First-principles data

Task: estimate the PET-OMat-S (machine-learned potential) result for Sc3InAlN5 in Cm.
Answer: formation energy -1.29 eV/atom

Task: estimate the PET-OMat-S (machine-learned potential) result for samarium monotelluride in Fm-3m.
Answer: formation energy -1.40 eV/atom

Q: What does PBEsol give for La$_{2}$CoHfO$_{6}$ in P4/mmm?
A: The formation energy is -2.94 eV/atom.

Q: What does LDA give for ordered Ga$_{0.25}$In$_{0.75}$N in P-43m?
A: The formation energy is -0.32 eV/atom.

Task: estimate the PBE+U result for Gd$_{12}$Ni$_{6}$Pb in Im-3.
Answer: formation energy -0.31 eV/atom

Q: What does PBE+D3(BJ) give for ordered MoS$_{1.5}$Se$_{0.5}$ in P3m1?
A: The formation energy is -0.93 eV/atom.

Task: estimate the r2SCAN result for ordered PbZr$_{0.5}$Ti$_{0.5}$O$_{3}$ in R3m (remark: doubtful: it includes the strain energy of another functional's geometry).
Answer: formation energy -2.61 eV/atom

Q: What does MACE-MPA-0 (machine-learned potential) give for LaZn3Si2 in P6/mmm (started as P63/m)?
A: The formation energy is -0.21 eV/atom.

Q: What does PBE give for Sr$_{2}$GaVO$_{6}$ in Fm-3m?
A: The formation energy is -2.51 eV/atom.

Q: What does PET-OMAD-S (machine-learned potential) give for ordered Sn$_{1.5}$Si$_{0.5}$C$_{3}$ in R3m?
A: The formation energy is 1.36 eV/atom.

Task: estimate the PBEsol result for BaLaAuSi3 in Amm2 (remark: doubtful: it includes the strain energy of another functional's geometry).
Answer: formation energy -0.66 eV/atom

Q: What does SevenNet-0 (machine-learned potential) give for P$_{2}$TaOsO$_{8}$ in I-4?
A: The formation energy is -1.64 eV/atom.

Task: estimate the PBE result for WVO$_{4}$ in Cmmm.
Answer: formation energy -2.12 eV/atom

Task: estimate the vdW-DF-C09 result for CuCoOSe in R3m.
Answer: formation energy -0.35 eV/atom

Q: What does rev-vdW-DF2 give for Si$_{6}$C$_{5}$Ge in P3m1?
A: The formation energy is -0.07 eV/atom.

Task: estimate the PBEsol result for YScN$_{2}$ in P3m1.
Answer: formation energy -1.94 eV/atom

Task: estimate the PBEsol result for Cu2STe in Cm.
Answer: formation energy -0.10 eV/atom

Q: What does RPBE give for HfSSe in P3m1 (remark: doubtful: it includes the strain energy of another functional's geometry)?
A: The formation energy is -1.36 eV/atom.

Task: estimate the PBE result for HfVTi$_{2}$O$_{8}$ in Cmmm (remark: doubtful: it includes the strain energy of another functional's geometry).
Answer: formation energy -3.01 eV/atom

Task: estimate the MACE-MPA-0 (machine-learned potential) result for NbZr2Mo3N6 in P3m1.
Answer: formation energy -0.79 eV/atom

Q: What does optB88-vdW give for PtIrCu$_{2}$ in R3m?
A: The formation energy is 0.04 eV/atom.

Q: What does PET-OMat-S (machine-learned potential) give for RuAg in P-6m2?
A: The formation energy is 0.57 eV/atom.

Q: What does PBE give for hafnium germanate in P2$_{1}$/c?
A: The formation energy is -2.51 eV/atom.

Q: What does rev-vdW-DF2 give for PbSi2S in Cm?
A: The formation energy is 0.05 eV/atom.

Q: What does SevenNet-0+D3(BJ) (machine-learned potential) give for CaPbSn$_{2}$O$_{6}$ in P4/mmm?
A: The formation energy is -1.87 eV/atom.

Task: estimate the PBE result for RbKPtI$_{6}$ in F-43m (remark: doubtful: it includes the strain energy of another functional's geometry).
Answer: formation energy -0.89 eV/atom

Q: What does PET-OMat-S (machine-learned potential) give for HfTaNbC$_{3}$ in P-3m1 (P-3m1 configuration, 33% heteroatomic pairs)?
A: The formation energy is -0.75 eV/atom.

Q: What does LAK give for Sr$_{2}$NbZrO$_{6}$ in P4/mmm (remark: doubtful: it includes the strain energy of another functional's geometry)?
A: The formation energy is -3.36 eV/atom.

Q: What does LDA give for ZrN in P63/mmc?
A: The formation energy is -1.81 eV/atom.
In the lab, ZrN (Fm-3m) shows a formation enthalpy of -87 kcal/mol (298 K).

Q: What does PET-OMat-S (machine-learned potential) give for In$_{8}$N$_{7}$As in R3?
A: The formation energy is 0.27 eV/atom.

Q: What does PBEsol give for OsBC in P6$_{3}$mc (remark: doubtful: it includes the strain energy of another functional's geometry)?
A: The formation energy is 0.51 eV/atom.

Q: What does r2SCAN give for Li$_{2}$Eu in Fd-3m?
A: The formation energy is -0.02 eV/atom.